Simulation summary

When a Zn atom (with a share of the trapped electrons; neighbours O at 1.97, 2.02 and 2.14 Å; nearest metal Zn at 2.55 Å; 1.67 Å from the defect) at an O vacancy (charge 0; the missing O was bonded to 4 Zn; nearest metals Zn at 1.7 Å, Zn at 1.9 Å, Zn at 1.9 Å, Zn at 3.0 Å and In at 3.4 Å) in In-Ga-Zn oxide (amorphous, 1:1:4 metal atomic ratio) is calculated with LAK on r2SCAN geometries (remark: such values missed their lab check; a learned potential made the glass), the quadrupole coupling C_Q of ⁶⁷Zn is 23.5 MHz and the field-gradient asymmetry η is 0.49.